{"compound": "gaseous InCl(OMe)", "system": "name: chloro(methoxo)indium", "method": "G0W0@ωB97X-D3(BJ)//ωB97X-D3(BJ)", "remark": "not checked against measurements", "binding energy of occupied level 13 (counted from the highest, with levels of like energy grouped) [eV]": 25.3, "binding energy of occupied level 14 (counted from the highest, with levels of like energy grouped) [eV]": 25.4, "binding energy of occupied level 15 (counted from the highest, with levels of like energy grouped) [eV]": 30.2}
{"compound": "amorphous In-Zn mixed oxide with a molar In-to-Zn ratio of 1:2", "system": "O atom (neighbours Zn at 1.97 Å (which has 4 O), Zn at 1.97 Å (5 O), In at 2.16 Å (5 O), In at 2.21 Å (5 O); 3.61 Å from the defect) at an O vacancy (charge +2; the missing O was bonded to 2 In and 2 Zn; nearest metals Zn at 2.1 Å, Zn at 2.3 Å, In at 2.4 Å, In at 2.4 Å and Zn at 2.8 Å), broadening of 1 eV, energy axis shifted so the ZnO peak matches experiment", "method": "LAK with a full core hole on r2SCAN geometries", "remark": "such values missed their lab check; a learned potential made the glass; includes a lasting rearrangement of the glass", "onset of the O K-edge absorption (where the cross-section reaches 0.25 Mb) [eV]": 531.74, "centroid of the O K-edge absorption (over 528 to 548 eV) [eV]": 538.28, "peak energy of the O K-edge absorption (1st of 2 peaks) [eV]": 535.4, "peak energy of the O K-edge absorption (2nd of 2 peaks) [eV]": 541.6}
{"compound": "an intermediate of the gas-phase oxidative addition RhCl(PF3) + SiHCl3 → RhH(SiCl3)Cl(PF3)", "system": "triplet, with both the old and the new bonds", "method": "PBE0-D3(BJ)//ωB97X-D3(BJ)", "remark": "not checked against measurements", "enthalpy at 298 K relative to the separated reactants [kJ/mol]": -53.4}
{"compound": "MgZnSe2", "space_group": "P-4m2", "system": "Au on Zn's site, an ordered alloy", "method": "r2SCAN+rVV10", "remark": "the spin is unsure", "unpaired electrons (charge +1)": 2, "unpaired electrons (charge 0)": 1, "unpaired electrons (charge -1)": 0.0, "local moment on the Au atom (charge +1, in its PAW sphere) [μB]": 0.39, "local moment on the Au atom (charge 0, in its PAW sphere) [μB]": 0.26}
{"compound": "the reaction CH3OH* → CH2OH* + H* on Mo(110) precovered with 8.9 Cl per nm²", "system": "1.12 nm² cell", "method": "RPBE//rev-vdW-DF2", "remark": "the layer rearranges into a higher form than its reference, and a lower one may exist", "reverse activation barrier from the separately adsorbed products [eV]": 0.26, "energy of the transition state relative to the gas-phase reactant [eV]": 2.44}
{"compound": "gas-phase reaction Ga(CH₃O)(CH₃)₂ + CH₃OH → Ga(CH₃O)₂(CH₃) + CH₄", "method": "transition-state theory with Eckart tunneling on CCSD(T)//ωB97X-D3(BJ)", "remark": "the same calculation in ωB97M-V missed its lab check on rates; its basis overbinds saddles with such heavy atoms, so the barrier is probably too low", "log10 of the rate constant in cm³ molecule⁻¹ s⁻¹ (100 °C, high-pressure limit)": -21.6, "log10 of the rate constant in cm³ molecule⁻¹ s⁻¹ (200 °C, high-pressure limit)": -20.2, "log10 of the rate constant in cm³ molecule⁻¹ s⁻¹ (300 °C, high-pressure limit)": -19.2, "log10 of the rate constant in cm³ molecule⁻¹ s⁻¹ (400 °C, high-pressure limit)": -18.4}
{"compound": "ZrF₄ in the amorphous phase", "system": "reaction ZrI3* + F* + HI(g) → ZrI4* + HF(g) at a top Zr atom (originally bonded to 6 F), surface unit cell of 1.39 nm²", "method": "HSE06-D3(BJ)//r2SCAN+rVV10", "remark": "not checked against measurements; one site of one small amorphous model", "reaction energy of the ligand's uptake [eV]": 0.17}
{"compound": "gas-phase dissociation NiMe2(cod) → NiMe2 + cod", "system": "cod: 1,5-cyclooctadiene", "method": "ωB97M-V//ωB97X-D3(BJ)", "remark": "not checked against measurements; a ground state's spin is unsure", "bond dissociation energy at 0 K [eV]": 1.41}